Simulation summary

crystal & symmetry & case & theory & remark & calculated smallest direct gap [eV] \\
\hline
LuYSi₂O₇ & C2, No. 5 & +1.6% equibiaxial strain in (001) & HSE06@PBE & - & 6.353 \\
marcasite FeS₂ & Pnnm, No. 58 & uniaxial [001] strain of +1.6%, laterally clamped & PBE & - & 1.366 \\
HfSSe & - & isolated sheet & PBEsol & - & 1.526 \\
Zr₂CaPbO₆ & Cmmm, No. 65 & - & r²SCAN+rVV10 & - & 3.391 \\
ordered InTe₀.₅Se₀.₂₅S₀.₂₅ & P3m1, No. 156 & +0.75% equibiaxial strain in (0001) & LDA & doubtful: the gap is so narrow that the bands may be crossed or inverted & 0.133 \\
ordered Al₀.₇₅Ga₀.₂₅P & P4̄3m, No. 215 & - & r²SCAN+D4 & - & 1.986 \\
ordered Hf₀.₅Zr₀.₅O₂ & P4̄m2, No. 115 & - & GW (G0W0@PBE) & - & 6.017 \\
ScAlO3 & - & sheet & LAK & - & 2.701 \\